crystal, symmetry, case, functional, remark, result
bare Au(111) surface, -, "ordered monolayer of the alcohol C8H18O (R-OH → RO* + ½ H2, R = octyl), 4.58 molecules per nm², 1 per cell", rev-vdW-DF2, this kind of calculation missed its lab check; such changes were mostly too negative; without the herringbone reconstruction, change in work function on coating -0.84 eV
surface obtained by adding 15.2 F atoms per nm² to bare Mo(100), -, "recoil ejection of MoF3 from the surface, kick along the outward normal to the group MoF3 as a whole with ligands that it shared with its neighbours, which has 9 Mo-Mo and 3 F-Mo bonds to the surface and whose Mo lies 1.35 Å below the highest atom, 0.79 nm² cell at 0 K", PBEsol on r2SCAN geometries, the same calculation in r2SCAN missed its lab check on differences between elements' cohesive energies, frozen-atom removal energy (to take neutral MoF3 far away with every atom frozen) 9.49 eV
PtAl2, Fm-3m, "fluorite-type structure, in tension along [211], other stresses relaxed", r2SCAN meta-GGA, -, strain energy (at 1% tensile strain) 0.7 meV/atom; strain energy (at 2.5% tensile strain) 4.1 meV/atom; strain energy (at 5% tensile strain) 15.8 meV/atom; strain energy (at 6.2% tensile strain) 24.1 meV/atom
alpha-aluminium oxide, -, "Pd dopant on an Al site (PdAl), charge -1, spin 1, about C3 symmetry, nucleus: Al with 6 O at 1.84 to 2.01 Å, 2.8 Å from the atom with the most spin, mean of 3 alike", HSE06 hybrid DFT, the isotropic part lacks core polarization, principal ²⁷Al hyperfine value (smallest in size) -1.46 MHz; principal ²⁷Al hyperfine value (middle in size) -3.40 MHz; principal ²⁷Al hyperfine value (largest in size) -3.56 MHz